{"formula": "wurtzite Al0.75Sc0.25N with Y on 8.33% of the cation sites", "case": "(0001) film at +1% biaxial strain, one quasi-random Al32Sc12Y4N48 cell", "xc": "DFT-r2SCAN", "remark": "not checked against measurements", "a-axis lattice parameter [Å]": 3.320, "unit-cell dimension along the c axis [Å]": 4.990}
{"formula": "amorphous InGaZnO4 of low density (5.53 g/cm³)", "case": "O atom (bonded to 2 In and 1 Ga; 3.36 Å from the defect) at an O vacancy holding two H (charge 0; as two H on metals; the missing O was bonded to 1 In and 2 Ga; nearest metals Ga at 1.6 Å, In at 2.2 Å, Ga at 2.5 Å, Zn at 2.9 Å and Ga at 3.6 Å)", "xc": "DFT-r2SCAN", "remark": "such values missed their lab check; a learned potential made the glass", "¹⁷O quadrupolar coupling constant C_Q [MHz]": 4.73, "EFG asymmetry parameter η": 0.73}
{"formula": "two-atom system of uncharged H and Ir in free space", "case": "spin treatment: unrestricted, state: lowest found", "xc": "scalar-relativistic r2SCAN", "net number of unpaired electrons at 0.07 Å": 2, "net number of unpaired electrons at 0.1 Å": 2, "net number of unpaired electrons at 0.125 Å": 2, "net number of unpaired electrons at 0.15 Å": 2, "net number of unpaired electrons at 0.2 Å": 2, "net number of unpaired electrons at 0.25 Å": 2}
{"formula": "pristine W(110)", "case": "reaction iPrOH → OiPr* + H* (by O-H scission; iPrOH = isopropanol), supercell area 1.13 nm², p_gas = 10 Pa", "xc": "transition-state theory on rev-vdW-DF2//r2SCAN+rVV10", "remark": "this method missed its lab check on sticking probabilities", "E_a(from adsorbed state, 250 °C) in the Arrhenius rate law [eV]": 0.13, "log k (base 10, k in s⁻¹) for the surface reaction from the adsorbed state at 250 °C": 11.1, "base-10 logarithm of the reverse rate coefficient in s⁻¹ at 250 °C": -3.5, "log10 of the reaction probability at 250 °C": 0.0}
{"formula": "bare NiAl (110) substrate", "case": "O atom (bonded to C and Si, and to Al of the surface; O-C 1.45 Å, O-Si 1.74 Å, O-surface Al 2.07 Å) of intact adsorbed Si(OEt)4, surface concentration Γ = 1.08 nm⁻²", "xc": "r2SCAN ΔSCF on r2SCAN+rVV10 geometries", "remark": "not checked against measurements; partly dissociated, with a bond stretched by over 18%", "core-level O 1s binding-energy shift (relative to O bonded to C and Si in gaseous Si(OEt)4, after adding the adsorbate-free surface's work function) [eV]": -0.20, "initial-state part of the O 1s shift (relative to O bonded to C and Si in gaseous Si(OEt)4, after adding the adsorbate-free surface's work function) [eV]": 2.24, "final-state (screening) part of the O 1s shift (relative to O bonded to C and Si in gaseous Si(OEt)4, after adding the adsorbate-free surface's work function) [eV]": -2.44}
{"formula": "indium", "sg": "I4/mmm, #139", "case": "body-centred tetragonal structure, in tension along [110], other stresses relaxed", "xc": "DFT-r2SCAN", "remark": "in r2SCAN the structure is unstable, or nearly so, even before it's strained; past the peak, where the crystal may have given way", "[001] lateral strain at a longitudinal tensile strain of 2.8% [%]": -2.8}
{"formula": "a 5-atom Pt cluster on TiN(111), with a full layer of O in the places of the next N", "case": "lowest form found, unreacted with the surface", "xc": "DFT-PBEsol", "remark": "the same calculation in r2SCAN+rVV10 missed its lab check; a larger cell may hold a lower, longer shape; rests on an intact structure that is metastable against reacting with the surface; a cluster changed between flat and heaped in this method; an idealized termination; the flat form isn't level", "ΔE for detaching one adatom to infinite separation on the surface [eV]": 2.52}
{"formula": "beta-silicon nitride", "sg": "P6₃/m, #176", "case": "Re dopant on a Si site, under the most favourable growth conditions for the dopant, Δμ_Re = 0 eV and Δμ_Si = -1.6 eV relative to the elemental phases", "xc": "r2SCAN with HSE06 band edges", "remark": "not checked against measurements", "ΔE_f(q = +2) with the Fermi energy at the VBM [eV]": 1.37, "ΔE_f(q = +1) with the Fermi energy at the VBM [eV]": 2.31, "ΔE_f(q = 0) with the Fermi energy at the VBM [eV]": 4.65, "ΔE_f(q = -1) with the Fermi energy at the VBM [eV]": 8.23, "ΔE_f(q = -2) with the Fermi energy at the VBM [eV]": 13.24, "defect formation energy at mid-gap [eV]": 4.65}
{"formula": "H at the (101̄3)[12̄10] symmetric tilt grain boundary of hcp Ru", "case": "Γ = 1/0.67 atoms/nm²", "xc": "DFT-PBEsol", "remark": "only its sign in r2SCAN was checked against measurements", "Rice-Wang change in work of separation per solute atom, solute at its most stable site on either fracture surface (negative if embrittling) [eV]": -0.58}
{"formula": "the aqueous cleavage of the Si-O bond of Si(CH(CH3)2)(OH)2-OSiH3 (a cluster model of a low-k film or a silane's monolayer) by HF with H3O⁺", "case": "3 further explicit waters, etchant at 1 mol/L, its parts already together, associative path", "xc": "ωB97M-V/SMD//B3LYP-D4", "remark": "this method missed its lab check", "Gibbs energy change ΔG for forming the prereaction complex from the separated reactants at 25 °C [kJ/mol]": 28.2, "G(TS1) − ΣG(isolated reactants) at 25 °C (Si–F bond formation and 2 H transfers) [kJ/mol]": 67.1, "ΔG(INT1, adduct) at 25 °C relative to separated reactants [kJ/mol]": 24.2, "free energy of the hydrogen-transfer transition state TS2 with respect to the isolated reactants at 25 °C [kJ/mol]": 48.8, "ΔG of the second intermediate vs. separated reactants (adduct, 25 °C) [kJ/mol]": 47.7, "relative Gibbs energy of the third transition state (hydrogen transfer, 25 °C, separated reactants = 0) [kJ/mol]": 48.5}
{"formula": "bare Ru(0001) vs. methylated amorphous SiO₂ standing in for SiOCH, σ(Si-CH₃) = 2.8 nm⁻², σ(OH) = 1.4 nm⁻²", "case": "initial uptake of tricarbonyl(trimethylenemethane)ruthenium after the inhibitor 2,2,6,6-tetramethyl-3,5-heptanedione (enol) (100 Pa; a full layer wherever it stays), partial pressure of the precursor: 10 Pa", "xc": "transition-state theory on rev-vdW-DF2//r2SCAN+rVV10 (no better than guessing on published processes)", "remark": "this method missed its lab check on sticking probabilities; first steps on ideal surfaces, not a film's selectivity; one patch of a glass that a learned potential made; the limits are for a further step that takes 1 s or no time; the slab may have a lower form; this approach missed its lab check on selectivity; uptake on Ru(0001) is rough; uptake on SiOCH may be too low", "lower limit of log10 of the uptake-rate ratio Ru(0001)/SiOCH at 250 °C": -10.8, "lower limit of log10 of the uptake-rate ratio Ru(0001)/SiOCH at 350 °C": -9.1, "log10(uptake rate on Ru(0001) / uptake rate on SiOCH) at 250 °C, upper limit": -8.4, "log10(uptake rate on Ru(0001) / uptake rate on SiOCH) at 350 °C, upper limit": -5.0}
{"formula": "amorphous indium gallium oxide with an atomic In:Ga ratio of 1:1", "case": "In atom (bonded to 6 O; 3.71 Å from the defect) at an O vacancy holding two H (charge +2; as one H on metal and a hydroxyl; the missing O was bonded to 2 In and 1 Ga; nearest metals Ga at 1.9 Å, In at 2.3 Å, In at 2.3 Å, Ga at 3.6 Å and In at 3.7 Å)", "xc": "HSE06 on r2SCAN geometries", "remark": "such values missed their lab check, which had only other elements; a learned potential made the glass", "¹¹⁵In quadrupole coupling C_Q (eQV_zz/h) [MHz]": -150}
{"formula": "single interstitial Cu atom in a-Na₂Si₂O₅", "case": "q = 0, average of the lowest-energy sites of the cells", "xc": "DFT-r2SCAN", "remark": "not checked against measurements; a learned potential made the glass; charge or spin leaves the guest in some cells", "solution energy referenced to bulk Cu [eV]": 2.62, "insertion energy relative to an isolated Cu atom [eV]": -1.28}
{"formula": "T-phase (P42/nmc) HfO₂ (112) film with 8 layers of metal ions and vacuum on both sides", "case": "atomic oxygen chemisorbed as peroxide, 3 per side in each 36 Å² surface cell, axes of the 3.6 × 3.6 × 5.2 Å cell", "xc": "one-shot HSE06 on r2SCAN+rVV10 orbitals and geometries", "remark": "not checked against measurements; it may have no barrier to the lower form; only metastable; the k-mesh can miss a band edge", "mean electron affinity χ of the two faces, referenced to the bulk conduction band minimum [eV]": 3.06}
{"formula": "the gas-phase reaction BiF3 + NH3 → BiF2(NH2) + HF", "xc": "transition-state theory on ωB97M-V//PBE0-D3(BJ)", "remark": "not checked against measurements; the saddle lies below the separated products; the barrier from the reactants' complex may be much higher", "log10(k_obs/s⁻¹) under pseudo-first-order conditions, 100 Pa co-reactant, 200 °C": 1.2, "log10(k_obs/s⁻¹) under pseudo-first-order conditions, 100 Pa co-reactant, 300 °C": 1.9, "log10(k_obs/s⁻¹) under pseudo-first-order conditions, 100 Pa co-reactant, 400 °C": 2.1}
{"formula": "Sr substituting for Hf at the 180° domain wall on (010) in ferroelectric orthorhombic (Pca2_1) Hf₀.₅Zr₀.₅O₂", "case": "tetragonal pattern continued through the wall, zero offset of the polar layers, cation order of alternating c planes, one defect (q = -2) per 53 Å² of wall, located at (0, 0, 0) in the cell of the nonpolar parent", "xc": "r2SCAN on r2SCAN+rVV10 geometries", "remark": "not checked against measurements; uncorrected for its images' field, which can attract the wall", "abs(ΔE) between the two domains [eV]": 0.001}
{"formula": "gas-phase reaction cyclo[C(CH(CH3)2)CH2CH2CH(CH3)CH2CH] → cyclo[C(CH(CH3)2)CHCH2CH(CH3)CHCH] + H2", "xc": "RPBE//PBE0-D3(BJ)", "remark": "not checked against measurements", "reaction enthalpy Δ_rH at T = 298 K [kJ/mol]": 89.8}
{"formula": "TiN(001)/m-HfO₂(010)/TiN(001) stack with 3.7 extra O atoms per nm²", "case": "N atom (bonded to 6 Ti at 2.10 to 2.14 Å; 3.0 Å from the defect's centre; 2.1 Å into the electrode from the electrode's outer plane) at O on N's site (4.2 Å into the electrode from the electrode's outer plane) in a stack", "xc": "PBEsol ΔSCF on r2SCAN geometries", "remark": "atoms' shifts narrowly missed their lab check; one small model of the interface", "N 1s core-level shift (CLS) referenced to the same atom in the defect-free cell [eV]": 0.09, "ΔE_B^initial(N 1s) vs. the same atom without the defect [eV]": 0.07, "final-state contribution to the N 1s core-level shift relative to the same atom without the defect [eV]": 0.02}
{"formula": "reaction Cu(hfac)(vtms)* → Cu(hfac)* + vtms* on Al-terminated θ-CuAl2(001) precovered with 5.5 CH3 per nm²", "case": "1.83 nm² cell, hfac: hexafluoroacetylacetonate, vtms: vinyltrimethylsilane, SiC5H12", "xc": "optB88-vdW//rev-vdW-DF2", "remark": "the same calculation in rev-vdW-DF2 missed its lab check on clean surfaces' barriers; the surface itself rearranges; the layer rearranges into a higher form than its reference, and a lower one may exist; it may split as it lands; the saddle has no imaginary mode on a rigid slab; further bonds break past the saddle", "forward barrier E_a,fwd, referenced to the adsorbed reactant [eV]": 1.14}
{"formula": "amorphous In-Ga-Zn oxide (In:Ga:Zn = 2:1:2)", "case": "Ga atom (bonded to 4 O; 2.35 Å from the defect) at interstitial H (charge +1; as a hydroxyl; nearest metals Ga at 2.3 Å, Ga at 2.3 Å, Zn at 2.7 Å, In at 2.8 Å and Zn at 3.0 Å)", "xc": "HSE06 on r2SCAN geometries", "remark": "such values missed their lab check; a learned potential made the glass; the sign means little, as η is near 1", "⁷¹Ga quadrupole coupling C_Q (eQV_zz/h) [MHz]": -15.4}
{"formula": "EtOH adsorbed on bare rutile SnO2(110)", "case": "adsorbed as the whole molecule, 0.78 per square nanometre", "xc": "ωB97M-V//r2SCAN+rVV10", "remark": "depends on the slab's thickness", "ΔE_ads (negative means binding) [eV]": -2.06}
{"formula": "gaseous ZnCl2(thf)", "case": "name: dichloro(tetrahydrofuran)zinc", "xc": "ωB97M-V//ωB97X-D3(BJ)", "ΔE_relax (cation, neutral geometry → cation geometry) [eV]": -0.89}
{"formula": "amorphous indium gallium oxide with an atomic In:Ga ratio of 1:5", "case": "metal with a share of the trapped electrons at interstitial H (charge -1; with two electrons trapped on metals)", "xc": "LAK ΔSCF on r2SCAN geometries", "remark": "not checked against measurements; a learned potential made the glass; without the cell's charged background, about 0.2 eV higher per unit of positive charge; some sites include a lasting rearrangement of the glass; most sites are probably less stable than at charge +1", "avg. ΔBE(Ga 2p) (5 Ga sites, vs. mean Ga BE of the defect-free film) [eV]": -0.59, "lowest Ga 2p chemical shift from the mean gallium binding energy in the defect-free film (5 sites where the atom is gallium) [eV]": -0.74, "Ga 2p core-level binding energy shift relative to the Ga average in the defect-free film (maximum over 5 sites where the atom is Ga) [eV]": -0.31, "avg. ΔBE(In 3d) (8 In sites, vs. mean In BE of the defect-free film) [eV]": -0.40, "lowest In 3d chemical shift from the mean indium binding energy in the defect-free film (8 sites where the atom is indium) [eV]": -0.67, "In 3d core-level binding energy shift relative to the In average in the defect-free film (maximum over 8 sites where the atom is In) [eV]": -0.17}
{"formula": "pristine Cu(111)", "case": "reaction Hf(NMe2)4 → Hf(NMe2)3* + NMe2* (Hf(NMe2)4 = tetrakis(dimethylamido)hafnium) at a full inhibitor layer of benzotriazole (bound by benzotriazole → C6H4N3* + ½ H2; 4.7 per nm²), less one molecule per cell,, supercell area 1.48 nm², p_gas = 10 Pa", "xc": "transition-state theory on rev-vdW-DF2//r2SCAN+rVV10", "remark": "not checked against measurements; from a constrained structure, not a true saddle; the inhibitors move aside, over an unknown barrier; with estimated vibrations", "log k (base 10, k in s⁻¹) for the surface reaction from the adsorbed state at 250 °C": -19.5}
{"formula": "amorphous indium gallium zinc oxide with an atomic ratio of In:Ga:Zn = 2:3:1", "case": "O atom (neighbours Ga at 1.79 Å (which has 4 O), Zn at 1.91 Å (4 O), In at 2.16 Å (4 O); 3.14 Å from the defect) at an O vacancy holding one H (charge -1; as H on metal; the missing O was bonded to 1 In and 2 Ga; nearest metals Ga at 1.8 Å, Ga at 1.8 Å, In at 2.1 Å, Ga at 3.6 Å and Ga at 3.6 Å)", "xc": "DFT-r2SCAN", "remark": "not checked against measurements; a learned potential made the glass; it may ionize in a larger cell; metals trap two of the electrons, and in HSE06 such forms are almost never as stable as charge +1; without the cell's charged background, about 0.2 eV higher per unit of positive charge; with the core hole its sign may differ", "ΔE_B(O 1s, initial state) with respect to the pristine-film O average [eV]": -0.52, "ΔE_B(O 1s, initial state) with respect to the same site in the defect-free cell [eV]": -0.91}
{"formula": "hydroxylated anatase TiO2(001), with 4.7 terminal OH per nm²", "case": "surface O atom (bonded to 2 Ti, and to Hf of the adsorbate; 0.9 Å below the adsorbate-free surface's top heavy atom) beside reacted Hf(NMe2)4 (turned into C8H25HfN4 (with H from the slab, on O and Ti)), coverage 0.78 per nm²", "xc": "r2SCAN+rVV10", "remark": "the real surface's full reconstruction is left out; other products may be lower", "smallest bond length d(O–Ti) [Å]": 1.80, "d_max(O–Ti) [Å]": 1.97, "O–Hf bond length to the adsorbate [Å]": 2.19}
{"formula": "H interstitial near the Si(110) interface with SiO₂", "case": "0.2 Å on the Si side of interface 1, coordinated by 1 Si at charge +1 and by 1 Si at charge -1", "xc": "DFT-HSE06", "remark": "one site in one model; one charge is only metastable; this method missed its lab check", "(+1/0) charge transition level above the Si VBM [eV]": 1.40, "trap level depth E_c − E_t for the +1/0 transition, relative to E_c of silicon [eV]": -0.28, "E_t − E_v (+1/0), a-SiO₂ [eV]": 4.94, "E_C − E_t (+1/0, a-SiO₂) [eV]": 2.54}
{"formula": "distorted, bare (100) slab of cubic TaN", "case": "Mo atom (bonded to 6 C) of intact adsorbed Mo(CO)6, surface concentration Γ = 0.65 nm⁻²", "xc": "r2SCAN on r2SCAN+rVV10 geometries", "remark": "the thin slab distorts; the surface is metastable, as it has a lower form", "ground-state partial charge on Mo from Bader analysis [e]": 1.31, "net Bader charge of the core-ionized molybdenum atom, core-hole charge included [e]": 0.95, "increase in the adsorbate's Bader electron population with the core hole (an overestimate of the charge transfer)": 0.89}
{"formula": "two-atom system of uncharged In and Te in free space", "case": "lowest-lying state found, measured from the free-atom dissociation limit", "xc": "scalar-relativistic MP2", "remark": "not checked against measurements", "two-body interaction energy at 1.5 Å separation [eV]": 32.27, "two-body interaction energy at 1.6 Å separation [eV]": 20.60, "two-body interaction energy at 1.8 Å separation [eV]": 7.350, "two-body interaction energy at 2 Å separation [eV]": 1.221, "two-body interaction energy at 2.2 Å separation [eV]": -1.457, "two-body interaction energy at 2.4 Å separation [eV]": -2.431}
{"formula": "gas-phase reaction TiCl3(OtBu) → TiCl3(OH) + Me2C=CH2", "xc": "ωB97M(2)//PBE0-D3(BJ)", "remark": "not checked against measurements", "reaction enthalpy ΔH_r at T = 298 K [kJ/mol]": 104.1}
{"formula": "porous organosilicate glass (SiCOH) with a CH3:Si ratio of 2:3 (Si₂₇C₁₈O₄₅H₅₄ model)", "case": "one Ne atom, guest in the most stable position of one cell, its centre 3 Å from the nearest atom of the empty glass, nearest guest–host pair Ne–H at 2.99 Å", "xc": "r2SCAN+rVV10", "remark": "not checked against measurements; the glass is a bond-switching model", "gas insertion energy E_ins (w.r.t. the free gas, negative for binding) [eV]": -0.11, "change in zero-point energy on dissolution [eV]": 0.01}
{"formula": "amorphous SiO₂ with a surface OH density of 4.1 nm⁻²", "case": "Si atom (in a molecule with no bond to the surface; bonded to N and 3 C; one of 2 alike) of intact adsorbed SiMe3(NHSiMe3), surface concentration Γ = 0.69 nm⁻²", "xc": "HSE06 ΔSCF on r2SCAN+rVV10 geometries", "remark": "not checked against measurements; one small patch, and a learned potential made the glass; the surface is metastable, as it has a lower form", "core-level Si 2p3/2 binding-energy shift (relative to Si bonded to N and 3 C in gaseous SiMe3(NHSiMe3)) [eV]": -0.15}